First-principles data

formula	symmetry	functional	result
GeIr2Mg	#123	DFT-r2SCAN	interband ε2 averaged over 800–2500 nm 27
Br6CaCs2Sr	#225	r2SCAN+rVV10	electron effective mass 0.36 m_e
Al2CoFeHf2Rh2	#115	DFT-r2SCAN	V/N 14.5 Å3/atom
wollastonite-type CaGeO3	-	r2SCAN shifted to the HSE06 gap	photon energy hν at the 1 per micron onset of direct absorption 5.65 eV; calculated optical absorption onset relative to Eg 0.23 eV; photon energy hν at the 10 per micron onset of direct absorption 6.43 eV; linear absorption coefficient (direct transitions, 589 nm) 0.00 per μm; ideal PCE at 0.5 μm absorber thickness (direct transitions only) 0.0 %
AuCoSe4	#10	DFT-r2SCAN	volume-specific absorption cross-section σ_abs/V of a small sphere in H₂O (400–700 nm) 12 μm²/μm³; volume-specific absorption cross-section σ_abs/V of a small sphere in H₂O (700–1350 nm) 2.4 μm²/μm³
AgCl6EuK2	#166	r2SCAN+rVV10	Vzz at the Cl nucleus 5.95 ×10²¹ V/m²; ηQ(Cl) 0.06; magnitude of the Cl quadrupole coupling constant 11.8 MHz; highest Cl NQR frequency 5.88 MHz
CCa2CoZn	#123	DFT-r2SCAN	calculated band gap 0.00 eV
C11H9Br3Cu2N2O2	P-1	r2SCAN+rVV10	net magnetization 0.07 μB/atom